DFT results

(101)-oriented alpha-cristobalite SiO₂ with a silanol number of 4.9 OH/nm2 (all single silanols), reaction O-H* + Si2Cl6 → O-SiCl3* + SiHCl3 (first ligand exchange; SiCl3 = trichlorosilyl), lateral cell size 1.63 nm² by r2SCAN+rVV10 (remark: charges from the smooth valence density) -> net charge on the reacting O atom from Bader analysis of the transition state -1.57 e, net charge on the reacting H atom from Bader analysis of the transition state 0.62 e
a-Al₂O₃ with an OH site density of 7.2 sites/nm², reaction O-[C4H12NSi]* + MoCl5 → O-MoCl4* + [C4H12NSi]Cl at a full inhibitor layer of bis(dimethylamino)dimethylsilane (bound by SiMe2(NMe2)2 + H* → SiC4H12N* + C2H7N; 1.8 per nm²), less one molecule per cell,, slab cell with a surface area of 1.11 nm² by r2SCAN+rVV10 (remark: an unconfirmed saddle; one patch of a glass that a learned potential made; other bonds change too; the slab has a lower form) -> QTAIM charge of the reacting O atom at the transition state -1.18 e, QTAIM charge of the reacting Si atom at the transition state 3.01 e, QTAIM charge of the reacting Mo atom at the transition state 2.23 e, QTAIM charge of the reacting Cl atom at the transition state -0.66 e
hydroxylated m-ZrO₂(1̄11) with 4.5 × 10¹⁴ bridging OH/cm², reaction O-[C4H12NSi]* + HfCl4 → O-HfCl3* + [C4H12NSi]Cl* at a full inhibitor layer of bis(dimethylamino)dimethylsilane (bound by SiMe2(NMe2)2 + H* → SiC4H12N* + C2H7N; 2.3 per nm²), less one molecule per cell,, slab cell with a surface area of 1.33 nm² by r2SCAN+rVV10 -> QTAIM charge of the reacting O atom at the transition state -1.33 e, QTAIM charge of the reacting Si atom at the transition state 2.99 e, QTAIM charge of the reacting Hf atom at the transition state 2.56 e, QTAIM charge of the reacting Cl atom at the transition state -0.75 e
hydroxylated monoclinic HfO2(-111), with 2.3 terminal OH and 2.3 bridging OH per nm², reaction O-H* + SiMe3(NC4H8) → O-SiMe3* + pyrrolidine (first ligand exchange), 1.31 nm² cell by r2SCAN+rVV10 -> qB(reacting O, TS) -1.28 e, qB(reacting H, TS) 0.50 e, qB(reacting Si, TS) 2.97 e, qB(reacting N, TS) -1.35 e
bare (110) face of molybdenum, reaction [C4H7O]* + Mo(cht)(CO)3 → [C4H7O]Mo(cht)(CO)2* + CO (Mo(cht)(CO)3 = tricarbonyl(cycloheptatriene)molybdenum) at a full inhibitor layer of butanal (bound by butanal → C4H7O* + ½ H2; 5.9 per nm²), less one molecule per cell,, slab cell with a surface area of 1.54 nm² by r2SCAN+rVV10 (remark: a spectator ligand has slipped on or left its metal; an unconfirmed saddle) -> QTAIM charge of the reacting O atom at the transition state -1.20 e, QTAIM charge of the reacting Mo atom at the transition state 1.51 e, QTAIM charge of the reacting C atom at the transition state 1.17 e
hydroxylated rutile SnO2(110), with 4.7 terminal OH and 4.7 bridging OH per nm², reaction O-H* + O-GaMe2* → (O)2GaMe* + CH4 (later ligand exchange; following O-H* + GaMe3 → O-GaMe2* + CH4; the grafted Ga is bonded to one O and one OH of the surface), 1.29 nm² cell by r2SCAN+rVV10 (remark: other bonds change too; sensitive to the slab's thickness) -> qB(reacting O, TS) -1.22 e, qB(reacting H, TS) 0.47 e, qB(reacting Ga, TS) 1.65 e, qB(reacting C, TS) -0.53 e
Cu₂O(100) with 5.6 bridging OH per 100 Å² (model for the native oxide on copper), reaction O-H* + HfCp2Cl2 → O-Hf(C5H5)Cl2* + CpH (HfCp2Cl2 = dichlorobis(cyclopentadienyl)hafnium), slab cell with a surface area of 1.43 nm² by r2SCAN+rVV10 -> QTAIM charge of the reacting O atom at the transition state -1.20 e, QTAIM charge of the reacting H atom at the transition state 0.33 e, QTAIM charge of the reacting Hf atom at the transition state 2.35 e
a-Ta₂O₅ with an OH site density of 4.7 sites/nm², reaction Ru(tmm)(CO)3 → Ru(tmm)(CO)2* + CO (Ru(tmm)(CO)3 = tricarbonyl(trimethylenemethane)ruthenium) at a full inhibitor layer of aniline (bound by aniline + OH* → C6H6N* + H2O; 3.9 per nm²), less one molecule per cell,, slab cell with a surface area of 1.27 nm² by r2SCAN+rVV10 (remark: one patch of a glass that a learned potential made; the slab has a lower form) -> QTAIM charge of the reacting O atom at the transition state -1.21 e, QTAIM charge of the reacting Ru atom at the transition state 0.87 e, QTAIM charge of the reacting C atom at the transition state 1.11 e